{"compound": "amorphous 1:4:1 indium-gallium-zinc oxide", "system": "O atom (bonded to 3 Ga; 2.80 Å from the defect) at an O vacancy (charge 0; the missing O was bonded to 1 In and 2 Ga; nearest metals Ga at 1.3 Å, In at 1.9 Å, Ga at 2.0 Å, Zn at 3.3 Å and Ga at 3.4 Å)", "method": "LAK on r2SCAN geometries", "remark": "such values missed their lab check; a learned potential made the glass", "oxygen-17 quadrupolar coupling C_Q [MHz]": 4.65}
{"compound": "amorphous In-Ga-Zn oxide (In:Ga:Zn = 1:3:2)", "system": "O atom (bonded to 2 Ga at 1.81 to 1.82 Å), defect-free, quenched sample 8", "method": "HSE06 on r2SCAN geometries", "remark": "such values missed their lab check; a learned potential made the glass", "oxygen-17 quadrupolar coupling C_Q [MHz]": -4.91}
{"compound": "amorphous In-Ga-Zn oxide (In:Ga:Zn = 1:3:6)", "system": "O atom (bonded to 2 In and 2 Zn; 2.80 Å from the defect) at an O vacancy holding one H (charge -1; as H on metal; the missing O was bonded to 3 In and 1 Zn; nearest metals In at 2.1 Å, Zn at 2.3 Å, In at 2.4 Å, In at 2.4 Å and In at 3.1 Å)", "method": "HSE06 on r2SCAN geometries", "remark": "such values missed their lab check; a learned potential made the glass; it may ionize in a larger cell; metals trap two of the electrons, and in HSE06 such forms are almost never as stable as charge +1", "oxygen-17 quadrupolar coupling C_Q [MHz]": 3.58}
{"compound": "amorphous In-Zn-O with In:Zn = 1:1", "system": "O atom (neighbours In at 2.06 Å (which has 5 O), In at 2.08 Å (5 O), In at 2.17 Å (4 O); 2.54 Å from the defect) at interstitial H (charge -1; as H on metal; nearest metals In at 1.9 Å, Zn at 2.0 Å, In at 2.2 Å, In at 3.0 Å and In at 3.4 Å)", "method": "LAK on r2SCAN geometries", "remark": "such values missed their lab check; a learned potential made the glass; usually not the lowest form at this charge; includes a lasting rearrangement of the glass", "oxygen-17 quadrupolar coupling C_Q [MHz]": 4.80, "electric field gradient asymmetry parameter": 0.61}
{"compound": "amorphous 4:1:1 indium-gallium-zinc oxide", "system": "O atom (bonded to 2 In and 1 Zn at 1.93 to 2.12 Å), melt-quench model no. 7, without defects", "method": "HSE06 on r2SCAN geometries", "remark": "such values missed their lab check; a learned potential made the glass", "oxygen-17 quadrupolar coupling C_Q [MHz]": 3.89}
{"compound": "amorphous Ga-Zn-O with Ga:Zn = 1:5", "system": "O atom (bonded to 1 Ga and 2 Zn; 3.69 Å from the defect) at interstitial H (charge +1; as a hydroxyl; nearest metals Zn at 2.4 Å, Zn at 2.5 Å, Zn at 2.6 Å, Zn at 2.6 Å and Ga at 2.8 Å)", "method": "LAK on r2SCAN geometries", "remark": "such values missed their lab check; a learned potential made the glass", "oxygen-17 quadrupolar coupling C_Q [MHz]": 4.55}
{"compound": "amorphous 3:1:1 indium-gallium-zinc oxide", "system": "O atom (bonded to 4 In; 3.41 Å from the defect) at an O vacancy (charge +2; the missing O was bonded to 2 In and 1 Ga; nearest metals Ga at 1.8 Å, In at 2.0 Å, In at 2.5 Å, In at 3.4 Å and Zn at 3.5 Å)", "method": "r²SCAN", "remark": "such values missed their lab check; a learned potential made the glass; includes a lasting rearrangement of the glass; the sign means little, as η is near 1", "oxygen-17 quadrupolar coupling C_Q [MHz]": -0.90, "electric field gradient asymmetry parameter": 0.91}
{"compound": "amorphous In-Zn-O with In:Zn = 2:1", "system": "O atom (bonded to 3 In; to 4 In without the defect; 2.61 Å from the defect) at an O vacancy (charge +2; the missing O was bonded to 2 In and 1 Zn; nearest metals Zn at 1.5 Å, In at 2.1 Å, Zn at 2.7 Å, In at 2.9 Å and Zn at 3.1 Å)", "method": "HSE06 on r2SCAN geometries", "remark": "such values missed their lab check; a learned potential made the glass", "oxygen-17 quadrupolar coupling C_Q [MHz]": 2.61}
{"compound": "amorphous 1:2:1 indium-gallium-zinc oxide", "system": "O atom (bonded to 2 In and 2 Zn; 3.04 Å from the defect) at an O vacancy with one H 3.5 Å away (charge -1; as H on metal; the missing O was bonded to 1 In and 2 Ga; the metals nearest to the vacant site are In at 1.5 Å, Ga at 1.7 Å, In at 2.6 Å, Ga at 2.9 Å and Ga at 3.2 Å)", "method": "LAK on r2SCAN geometries", "remark": "such values missed their lab check; a learned potential made the glass; metals trap two of the electrons, and in HSE06 such forms are almost never as stable as charge +1; the sign means little, as η is near 1", "oxygen-17 quadrupolar coupling C_Q [MHz]": -1.64}
{"compound": "amorphous In-Ga-Zn oxide (In:Ga:Zn = 5:1:3)", "system": "O atom (of a hydroxyl; neighbours Ga at 1.87 Å (which has 4 O), In at 2.18 Å (5 O); H at 0.990 Å; 0.99 Å from the defect) at interstitial H (charge +1; as a hydroxyl; nearest metals In at 2.5 Å, Ga at 2.5 Å, Zn at 2.9 Å, In at 2.9 Å and In at 3.1 Å)", "method": "LAK on r2SCAN geometries", "remark": "such values missed their lab check; a learned potential made the glass; includes a lasting rearrangement of the glass", "oxygen-17 quadrupolar coupling C_Q [MHz]": 4.74, "electric field gradient asymmetry parameter": 0.87}
{"compound": "amorphous In-Ga-O with In:Ga = 2:1", "system": "O atom (bonded to 3 In at 2.03 to 2.10 Å), melt-quench model no. 4, without defects", "method": "r²SCAN", "remark": "such values missed their lab check; a learned potential made the glass", "oxygen-17 quadrupolar coupling C_Q [MHz]": 4.99, "electric field gradient asymmetry parameter": 0.28}
{"compound": "amorphous In-Ga-Zn oxide (In:Ga:Zn = 3:1:2)", "system": "O atom (neighbours Ga at 1.94 Å (which has 4 O), In at 2.22 Å (5 O), In at 2.22 Å (5 O), In at 2.30 Å (6 O); 1.67 Å from the defect) at an O vacancy (charge +2; the missing O was bonded to 2 In, 1 Ga and 1 Zn; nearest metals In at 2.0 Å, Ga at 2.1 Å, In at 2.6 Å, Zn at 2.8 Å and Zn at 3.2 Å)", "method": "HSE06 on r2SCAN geometries", "remark": "such values missed their lab check; a learned potential made the glass; includes a lasting rearrangement of the glass; the sign means little, as η is near 1", "oxygen-17 quadrupolar coupling C_Q [MHz]": 2.20, "electric field gradient asymmetry parameter": 0.91}
{"compound": "amorphous In-Zn oxide (In:Zn = 1:2)", "system": "O atom (bonded to 1 In and 2 Zn; to 1 In and 3 Zn without the defect; 3.88 Å from the defect) at interstitial H (charge +1; as a hydroxyl; nearest metals Zn at 2.4 Å, Zn at 2.5 Å, Zn at 2.5 Å, In at 2.6 Å and Zn at 2.6 Å)", "method": "LAK on r2SCAN geometries", "remark": "such values missed their lab check; a learned potential made the glass", "oxygen-17 quadrupolar coupling C_Q [MHz]": 3.60}
{"compound": "amorphous Ga-Zn-O with Ga:Zn = 2:1", "system": "O atom (bonded to 2 Ga and 2 Zn; 3.76 Å from the defect) at an O vacancy (charge +2; the missing O was bonded to 3 Ga; nearest metals Ga at 1.7 Å, Ga at 1.9 Å, Ga at 2.5 Å, Ga at 3.3 Å and Zn at 3.3 Å)", "method": "LAK on r2SCAN geometries", "remark": "such values missed their lab check; a learned potential made the glass; includes a lasting rearrangement of the glass", "oxygen-17 quadrupolar coupling C_Q [MHz]": -3.37}
{"compound": "amorphous In-Ga-Zn oxide (In:Ga:Zn = 5:1:6)", "system": "O atom (bonded to 1 In, 1 Ga and 2 Zn; to 1 Ga and 2 Zn without the defect; 3.52 Å from the defect) at interstitial H (charge -1; as H on metal; nearest metals In at 1.9 Å, In at 2.1 Å, Zn at 2.7 Å, Zn at 2.9 Å and In at 3.1 Å)", "method": "r²SCAN", "remark": "such values missed their lab check; a learned potential made the glass; usually not the lowest form at this charge; the sign means little, as η is near 1", "oxygen-17 quadrupolar coupling C_Q [MHz]": -1.51, "electric field gradient asymmetry parameter": 0.90}
{"compound": "amorphous Ga-Zn oxide (Ga:Zn = 1:2)", "system": "O atom (bonded to 1 Ga and 3 Zn; 2.97 Å from the defect) at an O vacancy (charge 0; the missing O was bonded to 1 Ga and 2 Zn; nearest metals Zn at 1.3 Å, Ga at 1.6 Å, Zn at 1.7 Å, Zn at 3.4 Å and Ga at 3.5 Å)", "method": "LAK on r2SCAN geometries", "remark": "such values missed their lab check; a learned potential made the glass", "oxygen-17 quadrupolar coupling C_Q [MHz]": -1.94}
{"compound": "amorphous 4:2:3 indium-gallium-zinc oxide", "system": "O atom (bonded to 3 In and 1 Zn; 3.40 Å from the defect) at an O vacancy holding one H (charge -1; as H on metal; the missing O was bonded to 2 In and 1 Ga; nearest metals In at 1.8 Å, In at 1.8 Å, Ga at 2.1 Å, In at 3.1 Å and Ga at 3.2 Å)", "method": "r²SCAN", "remark": "such values missed their lab check; a learned potential made the glass; it may ionize in a larger cell; metals trap two of the electrons, and in HSE06 such forms are almost never as stable as charge +1", "oxygen-17 quadrupolar coupling C_Q [MHz]": 2.65, "electric field gradient asymmetry parameter": 0.35}
{"compound": "amorphous In-Ga-Zn oxide (In:Ga:Zn = 2:1:2)", "system": "O atom (bonded to 2 In and 2 Zn; 3.22 Å from the defect) (the higher in coupling of 2 such) at an O vacancy holding two H (charge 0; as two H on metals; the missing O was bonded to 2 In and 1 Zn; nearest metals Zn at 2.0 Å, In at 2.1 Å, Zn at 2.9 Å, In at 3.1 Å and Zn at 3.4 Å)", "method": "LAK on r2SCAN geometries", "remark": "such values missed their lab check; a learned potential made the glass; includes a lasting rearrangement of the glass", "oxygen-17 quadrupolar coupling C_Q [MHz]": 3.54}
{"compound": "amorphous In-Ga-Zn oxide (In:Ga:Zn = 3:2:1)", "system": "O atom (bonded to 2 In and 1 Ga; 3.61 Å from the defect) at interstitial H (charge -1; as H on metal; nearest metals In at 1.8 Å, Ga at 1.9 Å, Ga at 2.3 Å, In at 2.6 Å and Ga at 3.7 Å)", "method": "HSE06 on r2SCAN geometries", "remark": "such values missed their lab check; a learned potential made the glass; usually not the lowest form at this charge; includes a lasting rearrangement of the glass; the sign means little, as η is near 1", "oxygen-17 quadrupolar coupling C_Q [MHz]": 5.07}
{"compound": "amorphous In-Ga-O with In:Ga = 1:2", "system": "O atom (bonded to 1 In and 2 Ga; 3.09 Å from the defect) at an O vacancy with two H 3.5 and 4.1 Å away (charge 0; as two H on metals; the missing O was bonded to 1 In and 2 Ga; the metals nearest to the vacant site are Ga at 2.0 Å, In at 2.0 Å, Ga at 2.3 Å, In at 3.0 Å and In at 3.5 Å)", "method": "LAK on r2SCAN geometries", "remark": "such values missed their lab check; a learned potential made the glass", "oxygen-17 quadrupolar coupling C_Q [MHz]": 4.61}
{"compound": "amorphous In-Zn-O with In:Zn = 1:5", "system": "O atom (bonded to 1 In and 3 Zn at 1.97 to 2.13 Å) (the higher in coupling of 2 such), melt-quench model no. 6, without defects", "method": "HSE06 on r2SCAN geometries", "remark": "such values missed their lab check; a learned potential made the glass", "oxygen-17 quadrupolar coupling C_Q [MHz]": 2.41}
{"compound": "amorphous In2O3", "system": "O atom (bonded to 4 In; 2.76 Å from the defect) at an O vacancy holding one H (charge +1; as H on metal; the missing O was bonded to 4 In; nearest metals In at 2.0 Å, In at 2.3 Å, In at 2.4 Å, In at 2.8 Å and In at 4.0 Å)", "method": "LAK on r2SCAN geometries", "remark": "such values missed their lab check; a learned potential made the glass", "oxygen-17 quadrupolar coupling C_Q [MHz]": 4.63}
{"compound": "amorphous In-Ga-O with In:Ga = 1:5", "system": "O atom (bonded to 1 In and 2 Ga at 1.84 to 2.10 Å), melt-quench model no. 4, without defects", "method": "HSE06 on r2SCAN geometries", "remark": "such values missed their lab check; a learned potential made the glass", "oxygen-17 quadrupolar coupling C_Q [MHz]": 4.75}
{"compound": "amorphous Ga-Zn-O with Ga:Zn = 1:1", "system": "O atom (bonded to 2 Ga and 1 Zn; 3.20 Å from the defect) at interstitial H (charge -1; as a hydroxyl; nearest metals Zn at 2.3 Å, Zn at 2.4 Å, Ga at 2.6 Å, Zn at 2.9 Å and Ga at 2.9 Å)", "method": "r²SCAN", "remark": "such values missed their lab check; a learned potential made the glass; metals trap two of the electrons; includes a lasting rearrangement of the glass", "oxygen-17 quadrupolar coupling C_Q [MHz]": 2.83, "electric field gradient asymmetry parameter": 0.41}